Rb2Li2ThO4 (space group C2/m), F substituting for O (4-fold site), 1 in 16 by HSE06 (remark: doubtful: it includes the strain energy of another functional's geometry) → substitutional energy 0.78 eV
Ir4LaSe8 (space group R-3m), Br atom occupying a Se lattice site (site 1 of 2), 1 out of 16 by PBEsol → substitutional energy -0.43 eV
Cd3SbClI2 (space group Pm), Te atom occupying an I lattice site (2-fold site), 1 out of 8 by HSE06 (remark: doubtful) → substitutional energy 1.65 eV
Pd2Co2Ti3As4 (space group Pm), Ir atom occupying a Pd lattice site (10-fold site), 1 out of 6 by r2SCAN+SOC (remark: doubtful: it includes the strain energy of another functional's geometry) → substitutional energy 0.51 eV
PtRh2Sc (space group P4/mmm), Hf atom occupying a Sc lattice site, 1 out of 8 by PET-MAD-S 1.6 (machine-learned potential) → substitutional energy -0.47 eV
Al2ScCNO (space group R-3m), Cl atom occupying an O lattice site, 1 out of 8 by LDA (remark: doubtful: it includes the strain energy of another functional's geometry) → substitutional energy 4.97 eV
Mn2CaI6 (space group P-31m), Se atom occupying an I lattice site, 1 out of 18 by rVV10 → substitutional energy 1.25 eV
L10 IrV (space group P4/mmm), Al atom occupying a vanadium lattice site, 1 out of 16 by HSE06 → substitutional energy -0.84 eV
Ni2As (space group Fm-3m), Ag atom occupying a Ni lattice site, 1 out of 16 by r2SCAN → substitutional energy 1.42 eV
Al9Cu4Pt2 (space group R3), Au atom occupying a Pt lattice site (site 2 of 2), 1 out of 4 by PET-MAD-S 1.6 (machine-learned potential) → substitutional energy 2.16 eV
thortveitite (Sc2Si2O7), Re atom occupying a Sc lattice site, 1 out of 8 by r2SCAN → substitutional energy 8.93 eV
CuMgCa (space group Pbcm), Al atom occupying a Mg lattice site, 1 out of 8 by r2SCAN+D3(BJ) → substitutional energy -0.54 eV
In3GaN4 (space group P3m1), O substituting for N (site 2 of 4), 1 in 16 by r2SCAN → substitutional energy -2.26 eV
Cu3Sn (space group P63/mmc), Ge substituting for Cu, 1 in 18 by HSE06 (remark: doubtful: it includes the strain energy of another functional's geometry) → substitutional energy 1.09 eV
Sc4IrPd3 (space group P4/mmm), Ag substituting for Pd (14-fold site), 1 in 12 by MACE-MPA-0 (machine-learned potential) → substitutional energy 1.31 eV
CoMn2Ge (space group F-43m), Pd atom occupying a Ge lattice site, 1 out of 8 by PBEsol (remark: doubtful) → substitutional energy 1.34 eV